| formula | system | functional | remark | result |
|---|---|---|---|---|
| α-cristobalite SiO2(101) with 4.9 single silanols per nm² | reaction O-H* + Si(OMe)4 + H2O → O-Si(OMe)3* + MeOH + H2O (first ligand exchange), 1.63 nm² cell | r2SCAN+rVV10 | not checked against measurements | co-adsorption energy of both molecules before reaction (negative if bound) -1.92 eV; reaction energy (from the separated reactants to the separated products) -0.74 eV; reaction energy (from the separated reactants to the separated products, at the best site found) -0.87 eV; reaction energy (from the separated reactants to the adsorbed products, before desorption) -1.85 eV; desorption energy of both gaseous products 1.12 eV |
| β-Si3N4(0001) surface with 6.0 NH2 groups and 6.0 NH groups per nm² | etch step (*N)2HfF2 + HF(g) + H2O(g) → (*N)HfF3 + *NH + H2O(g) (HF breaking the Hf-N back bond, with H2O as the proton's relay; once the site has reacted with 1 HF; Hf in place of the reacting Si atom; the site also has a dative bond to *NH; the site also has a dative bond to *NH2), lateral cell size: 1.50 nm² | RPBE//r2SCAN+rVV10 | not checked against measurements; a proton is already shared or passed in the adsorbed state | co-adsorption energy of both molecules before reaction (negative if bound) -0.71 eV |
| Ge(111), with one H on each top Ge atom | etch step (*Ge)GeF3 + HF(g) + NH3(g) → *GeH + GeF4(g) + NH3(g) (HF breaking the last Ge-Ge back bond, with NH3 as the proton's relay; once the site has reacted with 2 HF), 1.25 nm² cell | HSE06-D3(BJ)//r2SCAN+rVV10 | not checked against measurements | co-adsorption energy of both molecules before reaction (negative if bound) -1.05 eV |
| (100) surface of Si0.5Ge0.5 whose dimers each carry OH on silicon and H on germanium, on alternate sides of the row | etch step (*GeH)(*Si)2Si(OH) + HF(g) + HF(g) → (*GeH)(*Si)2SiF + HF(g) + H2O(g) (HF replacing OH, with a second HF as the proton's relay), initial d(Si–O) = 1.66 Å, d(Si–Si) = 2.35 and 2.36 Å, d(Si–Ge) = 2.47 Å at the reacting Si, 1.66 Å bond cleaved, 1.22 nm² supercell | HSE06-D3(BJ)//r2SCAN+rVV10 with a ωB97M-V cluster correction | not checked against measurements; one random arrangement of the alloy | co-adsorption energy of both molecules before reaction (negative if bound) -1.31 eV; reaction energy (from the separated reactants to the separated products) -0.39 eV; reaction energy (from the separated reactants to the adsorbed products, before desorption) -1.16 eV; desorption energy of both gaseous products 0.76 eV |
| Si(100)-(2×1), with one H on each dimer atom | etch step (*Si)2(*SiH)SiF + HF(g) + H2O(g) → (*Si)2SiF2 + *SiH2 + H2O(g) (HF breaking the Si-Si dimer bond, with H2O as the proton's relay), 1.18 nm² cell | HSE06-D3(BJ)//r2SCAN+rVV10 | not checked against measurements | co-adsorption energy of both molecules before reaction (negative if bound) -0.81 eV |
| bixbyite-phase In2O3(111) after hydroxylation, with 3.4 μ-OH per nm² | etch step *In + *OH + HF(g) + H2O(g) → *In-F + H2O(g) + H2O(g) (HF turning OH into H2O, with H2O as the proton's relay), lateral cell size: 1.78 nm² | RPBE//r2SCAN+rVV10 | not checked against measurements | co-adsorption energy of both molecules before reaction (negative if bound) -1.04 eV; reaction energy (from the separated reactants to the separated products) -0.48 eV; reaction energy (from the separated reactants to the adsorbed products, before desorption) -1.18 eV |
| a-Si2N2O with coverages of 1.7 nm⁻² for NH2, 3.4 nm⁻² for OH and 3.4 nm⁻² for NH | etch step (*NH)2(*O)Si(OH) + HF(g) + NH3(g) → (*NH)(*O)SiF(OH) + *NH2 + NH3(g) (HF breaking the Si-N back bond, with NH3 as the proton's relay), at the silicon atom that originally has 1.62 and 1.66 Å Si-O bonds and 1.70 and 1.73 Å Si-N bonds, losing the 1.73 Å bond, 1.18 nm² per cell | rev-vdW-DF2//r2SCAN+rVV10 | not checked against measurements; a proton is already shared or passed in the adsorbed state; one patch of a glass that a learned potential made; one site of one small amorphous model; the surface is metastable, as it has a lower form | co-adsorption energy of both molecules before reaction (negative if bound) -1.79 eV |
| amorphous HfO2 surface with an OH density of 6.7 nm⁻² | etch step *Hf + *OH + HF(g) + HF(g) → *Hf-F + HF(g) + H2O(g) (HF turning OH into H2O, with a second HF as the proton's relay), in-plane supercell area: 1.19 nm2 | HSE06-D3(BJ)//r2SCAN+rVV10 | not checked against measurements; one patch of a glass that a learned potential made | co-adsorption energy of both molecules before reaction (negative if bound) -1.42 eV; reaction energy (from the separated reactants to the separated products) 0.49 eV; reaction energy (from the separated reactants to the separated products, at the best site found) -0.72 eV; reaction energy (from the separated reactants to the adsorbed products, before desorption) -1.38 eV |